Within r2SCAN+U, AgCuNi2F8 (silver copper nickel fluoride) [Cmmm, no. 65] is found to have a magnetic moment at the Ag site of -0.41 μ_B, a magnetic moment at the Cu site of -0.93 μ_B and a magnetic moment at the Ni site of 1.72 μ_B.

MnTi4S8 (manganese titanium sulfide) [C2/m, no. 12] was studied in r²SCAN, where its magnetic moment at the Mn site equals 4.06 μ_B.

the Nb-Co-Al compound NbCoAl [P-62m, no. 189] was studied in r²SCAN, where its magnetic moment at the Nb site equals 0.05 μ_B.

Y2CuPdO6 (yttrium copper palladium oxide) [P2_1/c, no. 14] was studied in r2SCAN+U, where its magnetic moment at the Cu site equals 0.68 μ_B.